Calculations on AuAl in P21/m (0.2 at.% excess Au, cell with β = 92°) with RPBE + dilute-defect thermodynamics (remark: the same calculation in r2SCAN missed its lab check on diffusion in compounds) yield an effective activation energy at 300 °C of diffusion by the Al vacancy, formation plus migration (across (001)) of 0.93 eV and an effective activation energy at 300 °C of diffusion by the Au interstitial, formation plus migration (across (001)) of 1.96 eV.
With optB88-vdW//rev-vdW-DF2, we obtain for an adlayer of WCp on Si-terminated tetragonal WSi2(112) (1.66 nm² cell) (remark: not checked against measurements) an integral formation energy per adsorbate at 0.6 nm⁻², W(s)/CH₄(g)/H₂(g) references of 3.89 eV, an integral formation energy per adsorbate at 1.2 nm⁻², W(s)/CH₄(g)/H₂(g) references of 3.89 eV, an integral formation energy per adsorbate at 1.8 nm⁻², W(s)/CH₄(g)/H₂(g) references of 3.87 eV, an integral formation energy per adsorbate at 2.4 nm⁻², W(s)/CH₄(g)/H₂(g) references of 3.87 eV, an integral formation energy per adsorbate at 3.0 nm⁻², W(s)/CH₄(g)/H₂(g) references of 4.13 eV and an integral formation energy per adsorbate at 3.6 nm⁻², W(s)/CH₄(g)/H₂(g) references of 4.37 eV.
Calculations on wurtzite AlN with Li on 2.08% of the cation sites and Ti on 4.17% of the cation sites (stress-free, one quasi-random Al45Ti2LiN48 cell) with PBEsol (remark: not checked against measurements) yield a unit-cell dimension a of 3.126 Å and a lattice parameter c of 4.978 Å.
With PBEsol, we obtain for F migration by the interstitial mechanism in diamond-cubic Ge in Fd-3m (path: the lowest for long-range travel, charge -1) (remark: the same calculation in r2SCAN missed its lab check) a ΔP_min, lowest principal value of the transition-state elastic dipole tensor less the orientational average of the ground-state one (P > 0 for expansion) of -4.6 eV, an intermediate principal value of the saddle-point elastic dipole tensor relative to the orientation-averaged ground state (positive = expansive) of 4.1 eV and a maximum eigenvalue of the elastic dipole difference P_saddle − ⟨Pgs⟩, with ⟨ ⟩ the average over orientations (positive = expansive) of 4.1 eV.
With PBEsol, we obtain for Heusler Pd₂HfAl in No. 225 (remark: not checked against measurements; the lattice has imaginary phonons at 295 K in one or more functionals) an AFS (sum of spin-up and spin-down) of 28.1 Å⁻², an average Fermi velocity of 5.16 ×10⁵ m/s and a density of states at the Fermi level of 0.575 states/(eV atom).
With r2SCAN+rVV10, we obtain for the reaction SiH3CH3(g) → SiH3* + CH3* (dissociative adsorption) at the two atoms of one dimer (bare Si and bare Si) on otherwise H-covered Si(001)-2×1 (2.36 nm² cell) a zero-point vibrational energy (ZPVE) correction to the barrier height, measured from the adsorbed state of -0.03 eV, a zero-point correction to ETS, with the separated reactants as the zero of energy of -0.01 eV, a zero-point vibrational energy (ZPVE) correction to the adsorption energy of the reactant before it reacts of 0.03 eV and a ΔZPE of reaction (separated reactants → product) of 0.03 eV.
With LAK on r2SCAN geometries, we obtain for an O atom (of a hydroxyl; neighbours Ga at 1.88 Å (which has 4 O), Zn at 1.98 Å (4 O), Zn at 2.24 Å (5 O); H at 1.003 Å; 1.0 Å from the defect) at interstitial H (charge +1; as a hydroxyl; nearest metals Ga at 2.4 Å, Zn at 2.5 Å, Zn at 2.5 Å, Zn at 2.6 Å and Zn at 2.8 Å) in non-crystalline Ga-Zn oxide of metal composition Ga:Zn = 1:2 (remark: such values missed their lab check; a learned potential made the glass; includes a lasting rearrangement of the glass) a C_Q(¹⁷O) of -4.82 MHz and an asymmetry parameter of the nuclear quadrupole interaction of 0.72.
Calculations on CF₃CCHC(CF₃)O_ads → CF₃CCHC(CF₂)O_ads + F_ads on aluminum-terminated theta-phase CuAl₂(001) with rev-vdW-DF2 (remark: this method missed its lab check; the surface itself rearranges) yield a reaction barrier measured from the adsorbed reactant of 0.35 eV.
Calculations on an O atom (bonded to 3 In; 3.38 Å from the defect) at an O vacancy (charge 0; the missing O was bonded to 2 In and 1 Ga; nearest metals In at 2.2 Å, In at 2.3 Å, Ga at 2.9 Å, In at 3.0 Å and Zn at 3.4 Å) in amorphous In-Ga-Zn oxide (In:Ga:Zn = 2:3:1) with LAK on r2SCAN geometries (remark: such values missed their lab check; a learned potential made the glass; it may ionize in a larger cell; the sign means little, as η is near 1) yield a C_Q(¹⁷O) of -3.94 MHz.
With r2SCAN+rVV10, we obtain for the reaction Zn(CH3)2(g) + H* → ZnCH3* + CH4(g) (exchange with a surface group; the molecule's C atom bonds to the surface group's H atom, and the rest of the molecule stays on the surface) at a surface P atom on In₀.₅Ga₀.₅P(001)-(2×2), H-covered (one H on each dimer, 1.28 nm² cell) (remark: not checked against measurements; one random arrangement of the alloy) an Ea from the adsorbed state of 0.91 eV, an ETS − E(separated reactants) of 0.29 eV, a reverse barrier from the adsorbed products of 1.62 eV and an overall activation energy, largest rise from any state to a later one, with desorption included of 0.91 eV.
With PBEsol, we obtain for tetragonal PtHg₂ in No. 123 (r2SCAN structure) (remark: the lattice has imaginary phonons at 295 K in one or more functionals) a product of bulk resistivity and electron mean free path for current along a, with constant mean free path of 11.9 ×10⁻¹⁶ Ω m², a product of bulk resistivity and electron mean free path for current along c, with constant mean free path of 18.3 ×10⁻¹⁶ Ω m² and a ρλ (constant λ, from direction-averaged σ) of 13.5 ×10⁻¹⁶ Ω m².
Calculations on diffusion of lanthanum-site boron via lanthanum vacancies in A-lanthanum sesquioxide (path: the lowest for long-range travel within one plane, charge -3) with HSE06 (remark: a rival form or path lies close; not checked against measurements) yield a volume of migration, defined as +∂Em/∂p of -1.6 Å3, a strain derivative of the migration barrier for biaxial strain in the (001) plane (tensile positive) of 222 meV/%, a min. dE_m/dε over orientations (uniaxial stress ∥ [100], tensile ε > 0) of 26 meV/% and a max. dE_m/dε over orientations (uniaxial stress ∥ [100], tensile ε > 0) of 61 meV/%.